First-principles data

Task: estimate the HSE06-D3//r2SCAN+rVV10 result for atomic O adsorbed on hydroxylated anatase TiO2(001), with 4.7 terminal OH per nm² (surface coverage 0.78 /nm²) (remark: not checked against measurements; the real surface's reconstruction is left out; a bond of the surface opens).
Answer: adsorption energy (negative if bound) -1.70 eV and adsorption energy (against half a free O2 molecule) 1.01 eV